DFT results

Task: estimate the PET-OMat-S (machine-learned potential) result for $\mathrm{Sb_{Ge}}$ in Al$_{2}$Ge$_{2}$La (P$\bar{3}$m1) (substitution level 1/12).
Answer: substitution energy 0.39 eV

Task: estimate the DFT (PBEsol) result for $\mathrm{Zn_{Ga}}$ (site 2 of 4) in Ga$_{4}$InSb$_{5}$ (Cm) (substitution level 1/12).
Answer: substitution energy 0.32 eV

Task: estimate the DFT (LDA) result for Ga substituting for Tl in antiperovskite Y3TlC (Pm-3m) (1 in 8) (remark: doubtful: it includes the strain energy of another functional's geometry).
Answer: substitution energy 0.37 eV

Task: estimate the PBE+D3(BJ) result for $\mathrm{Zn_{Li}}$ in AuLiS (Fddd) (substitution level 1/8) (remark: doubtful: it includes the strain energy of another functional's geometry).
Answer: substitution energy 2.83 eV

Q: What does DFT (r2SCAN) give for $\mathrm{Co_{Fe}}$ in rhombohedral BFO (R3c) (substitution level 1/6)?
A: The substitution energy is 1.56 eV.

Q: What does MACE-MPA-0+D3(BJ) (machine-learned potential) give for Si substituting for N (site 6 of 6) in In2GaAl3N6 (P3m1) (1 in 18)?
A: The substitution energy is 4.38 eV.

Q: What does DFT (PBEsol) give for $\mathrm{Bi_{Sn}}$ (next to 4 Sn) in SiSn (P3m1) (substitution level 1/12)?
A: The substitution energy is 0.59 eV.

Q: What does DFT (PBEsol) give for Ge substituting for In in ScInN2 (R-3m) (under -2% of biaxial strain in the (0001) plane ({111} on the underlying cubic axes), 1 in 7)?
A: The substitution energy is 0.99 eV.

Task: estimate the r²SCAN+rVV10 result for $\mathrm{F_{O}}$ in dicopper oxide (Cu$_{2}$O) (Pn$\bar{3}$m) (substitution level 1/8) (remark: doubtful: it includes the strain energy of another functional's geometry).
Answer: substitution energy 1.41 eV

Task: estimate the DFT (PBE) result for $\mathrm{Ge_{As}}$ in AlAsInP (R3m) (substitution level 1/7) (remark: doubtful: it includes the strain energy of another functional's geometry).
Answer: substitution energy 1.80 eV

Q: What does RPBE+D3 give for $\mathrm{Zn_{Al}}$ (site 1 of 3) in Al$_{3}$GaO$_{6}$ (R3) (substitution level 1/12) (remark: doubtful: it includes the strain energy of another functional's geometry)?
A: The substitution energy is 5.61 eV.

Task: estimate the vdW-DF-cx result for $\mathrm{Sc_{V}}$ (site 2 of 2) in CrO$_{8}$V$_{3}$ (Cmmm) (substitution level 1/6) (remark: doubtful: it includes the strain energy of another functional's geometry).
Answer: substitution energy -2.23 eV

Task: estimate the AM05 result for $\mathrm{Bi_{Nb}}$ (next to 2 C and 4 N) in CN$_{2}$Nb$_{2}$W (Amm2) (substitution level 1/10) (remark: doubtful: it includes the strain energy of another functional's geometry).
Answer: substitution energy 6.46 eV

Task: estimate the AM05 result for C substituting for N (site 1 of 3) in Hf2Ti3N5 (C2/m) (1 in 15) (remark: doubtful: it includes the strain energy of another functional's geometry).
Answer: substitution energy 1.98 eV

Q: What does DFT (r2SCAN) give for $\mathrm{Ta_{Nb}}$ in rhombohedral potassium niobium oxide (substitution level 1/7)?
A: The substitution energy is -0.59 eV.

Task: estimate the SevenNet-l3i5 (machine-learned potential) result for $\mathrm{S_{F}}$ in europium difluoride (EuF$_{2}$) (Fm$\bar{3}$m) (substitution level 1/16).
Answer: substitution energy 3.43 eV

Q: What does DFT (PBE) give for Cl substituting for N in Zr3CN2 (I4/mmm) (1 in 10) (remark: doubtful: it includes the strain energy of another functional's geometry)?
A: The substitution energy is 3.22 eV.

Q: What does BLYP+D3 give for $\mathrm{As_{Te}}$ (site 2 of 3) in Bi$_{2}$Sb$_{2}$Se$_{3}$Te$_{3}$ (R3m) (substitution level 1/12) (remark: doubtful: it includes the strain energy of another functional's geometry)?
A: The substitution energy is 0.84 eV.

Q: What does rVV10 give for $\mathrm{Pb_{Cr}}$ in Cr$_{2}$P$_{3}$W (P$\bar{6}$m2) (substitution level 1/8) (remark: doubtful: it includes the strain energy of another functional's geometry)?
A: The substitution energy is 5.94 eV.

Task: estimate the rVV10 result for Sb substituting for Se (next to 3 Mo) in WMoSe2Te2 (P3m1) (1 in 8) (remark: doubtful: it includes the strain energy of another functional's geometry).
Answer: substitution energy 1.73 eV

Task: estimate the PET-OMat-S+D3(BJ) (machine-learned potential) result for $\mathrm{Sb_{Si}}$ in caesium hexafluorosilicate (Cs$_{2}$SiF$_{6}$) (Fm$\bar{3}$m) (substitution level 1/4).
Answer: substitution energy 5.45 eV

Q: What does SCAN give for $\mathrm{B_{C}}$ in carbon (C) (I4$_{1}$/amd) (-1% (001) epitaxial strain, dopant fraction 1/32) (remark: doubtful: it includes the strain energy of another functional's geometry)?
A: The substitution energy is 1.27 eV.

Task: estimate the DFT (PBE) result for $\mathrm{Pb_{Li}}$ in rhombohedral LN (R3c) (substitution level 1/8).
Answer: substitution energy 4.37 eV

Task: estimate the DFT (r2SCAN) result for C substituting for N (site 2 of 3) in HfTi4N5 (R-3m) (1 in 20).
Answer: substitution energy 1.50 eV